According to r2SCAN+rVV10, a free-standing HfO2 slab (parent phase: polar orthorhombic Pca21, orientation: (001), cation layers: 8) (polar axis ∥ c, bare, relaxed in-plane cell, as-cut areas, +/− faces defined by as-cut P) (remark: not checked against measurements; the film left that phase as it relaxed, and what it became depends on the search) has an effective coordination number in cation layer 7 (counted from the polarization's positive face) of 6.3 and an effective coordination number in cation layer 8 (counted from the polarization's positive face) of 4.9.
At the r2SCAN+rVV10 level, a vacuum-separated Hf0.5Zr0.5O2 (011) slab containing 8 cation layers and constructed from the monoclinic structure (space group P21/c) (Hf and Zr on alternate atomic planes, top and bottom surfaces each with 1 × (2 F in place of one O) per 38 Å² cell) (remark: not checked against measurements) shows an effective coordination number in cation layer 7 (counted from the face with the higher vacuum level) of 6.7 and an effective coordination number in cation layer 8 (counted from the face with the higher vacuum level) of 5.8.